r²SCAN gives an O atom (bonded to 3 Ga; 2.65 Å from the defect) at an O vacancy (charge +2; the missing O was bonded to 3 Ga; nearest metals Ga at 1.8 Å, Ga at 2.1 Å, Ga at 2.4 Å, Ga at 2.8 Å and Ga at 3.3 Å) in amorphous Ga2O3 (remark: not checked against measurements; a learned potential made the glass; the structure isn't a minimum in HSE06; includes a lasting rearrangement of the glass; without the cell's charged background, about 0.2 eV higher per unit of positive charge; with the core hole its sign may differ) an O 1s BE shift (initial state only) vs. mean O BE of the defect-free film of 0.03 eV and an O 1s binding energy shift in the initial-state approximation, relative to the same atom without the defect of 0.41 eV.
r²SCAN gives an O atom (bonded to 1 In and 2 Ga; 2.40 Å from the defect) at an O vacancy holding one H (charge -1; as H on metal; the missing O was bonded to 1 In and 3 Ga; nearest metals Ga at 1.7 Å, Ga at 1.9 Å, Ga at 2.2 Å, In at 2.5 Å and Ga at 3.4 Å) in amorphous In-Ga oxide (In:Ga = 1:2) (remark: not checked against measurements; a learned potential made the glass; it may ionize in a larger cell; metals trap two of the electrons, and in HSE06 such forms are almost never as stable as charge +1; without the cell's charged background, about 0.2 eV higher per unit of positive charge; with the core hole its sign may differ) an O 1s BE shift (initial state only) vs. mean O BE of the defect-free film of 0.05 eV and an O 1s binding energy shift in the initial-state approximation, relative to the same atom without the defect of -0.05 eV.